Calculated properties

rev-vdW-DF2 predicts that PbGe2ZrTe5 (P3m1) has a cell volume per atom of 30 Å³/atom. SCAN gives dysprosium orthotantalate (P2/c) (-1% uniaxial strain along [010]) (remark: not the ground state) a maximum spin magnetic moment on a single atom of 4.911 μB. PBE gives RbLiTa$_2$O$_6$ (Amm2) (-2% biaxial strain in the (001) plane) a cell volume per atom of 13 Å³/atom. PBE+D3(BJ) gives BaPbSn$_2$O$_6$ (Amm2) (+1% biaxial strain in the (001) plane) (remark: doubtful) a directionally averaged hole effective mass (harmonic mean) of 1.463 m_0. PBE gives a sheet of CuZn2I6 (on the lattice of CuNi2I6) a work function of 5.6 eV. PBEsol+U predicts that NiAlF5 (C2/m) (+1.6% biaxial strain in the (001) plane) has a net spin moment of 0.0 μ_B/atom. r²SCAN gives CoRh2O4 (Fd-3m) a cell volume per atom of 11 Å³/atom. PBEsol predicts that InGaSb2N4 (P3m1) has a ρ of 6.030 g/cc, an average distance from each atom to its closest neighbor of 2.075 Å, a unit cell dimension a of 3.489 Å, a length of lattice vector c of 12.64 Å and an average distance from the Sb site to its 4 nearest neighbors of 2.321 Å. PBEsol gives SnGeSi$_4$ (Cm) (+2.4% uniaxial strain along [100]) a cell volume per atom of 25 Å³/atom. r²SCAN predicts that MoPt2-type VPt$_2$ (Immm) has a lowest zone-center optical phonon frequency (negative if imaginary) of 107.5 cm^-1. rev-vdW-DF2 gives ordered W$_{0.25}$Mo$_{0.75}$Se$_2$ (Pmm2) a directionally averaged hole effective mass (harmonic mean) of 0.979 m_0. PBEsol predicts that ZrVSe$_4$ (Pc) (+1.6% biaxial strain in the (001) plane) has a unit cell dimension a of 6.341 Å, a length of lattice vector b of 6.427 Å, a length of lattice vector c of 6.441 Å, a ρ of 5.878 g/cc, an average distance from each atom to its closest neighbor of 2.539 Å and a minimum first-shell coordination distance d$_{min}$ of Zr of 2.567 Å. PBE predicts that B1 lithium chloride has a θ$_D$ from elastic constants of 430.5 K. As measured, it has a Debye temperature of 422 K. MACE-MPA-0 (machine-learned potential) predicts that Li$_2$Ba$_2$Mg$_2$O$_5$ (P$\bar{3}$m1) (remark: without LO-TO splitting) has a maximum zone-center phonon frequency (no LO-TO splitting) of 539 cm^-1. SevenNet-l3i5 (machine-learned potential) gives HfTaTi$_2$O$_8$ (Cmmm) a cell volume per atom of 12 Å³/atom. r²SCAN predicts that titania (P3$_2$21) (-0.8% uniaxial strain along [1-100]) has a unit cell dimension a of 5.689 Å, a length of lattice vector c of 6.310 Å, a ρ of 2.238 g/cc, an average distance from each atom to its closest neighbor of 1.811 Å, a minimum first-shell coordination distance d$_{min}$ of Ti of 1.810 Å and a longest Ti bond length in the first coordination shell of 1.812 Å. Measurements on unstrained TiO2 (phase not stated) find a density of 4.24 g/cm³ (ceramic, true density). HSE03 gives hafnium germanate (P4/nbm) a calculated direct band gap of 5.460 eV. MACE-MPA-0 (machine-learned potential) predicts that ZnBi$_2$GeO$_6$ (R3) has a cell volume per atom of 13 Å³/atom. SevenNet-l3i5 (machine-learned potential) predicts that Nb$_5$C$_6$ (P6$_3$/mcm) has an arithmetic mean of the Voigt and Reuss shear moduli of 108.0 GPa, an aggregate Young's modulus Y (VRH) of 278.9 GPa, a second-order elastic constant C$_{11}$ of 357.0 GPa, a second-order elastic constant C$_{12}$ of 146.4 GPa, a second-order elastic constant C$_{13}$ of 154.6 GPa and a second-order elastic constant C$_{33}$ of 373.3 GPa. PET-OMat-S (machine-learned potential) predicts that Rb$_5$AgSe$_3$ (P$\bar{6}$2m) has a second-order elastic constant C$_{11}$ of 21.01 GPa, a second-order elastic constant C$_{12}$ of 18.23 GPa, a second-order elastic constant C$_{13}$ of 0.50 GPa, a second-order elastic constant C$_{33}$ of 18.43 GPa and a second-order elastic constant C$_{44}$ of -1.70 GPa. PBE gives ordered Ge$_{0.5}$Sn$_{0.5}$O$_2$ (Cmmm) a directionally averaged hole effective mass (harmonic mean) of 1.506 m_0. PET-OMat-S (machine-learned potential) gives a two-dimensional crystal of cadmium(II) fluoride (+0.8% uniaxial strain along a shortest lattice vector) an energy relative to the unstrained structure of 0.258 meV atom⁻¹ and a uniaxial stress as force per unit width (positive for tension) of 0.288 N/m. r²SCAN predicts that Ge$_2$ZrSiO$_6$ (Pmm2) has a conduction-band effective mass of 0.39 m_0. PBE gives FeNi5 (P-3m1) (at 6 GPa) (remark: doubtful) a D(E) averaged from about 0.2 eV below to about 0.2 eV above E$_F$ of 1.344 states/eV per atom, a spin polarization near E$_F$ of -73.26 % and a maximum spin magnetic moment on a single atom of 2.498 μB.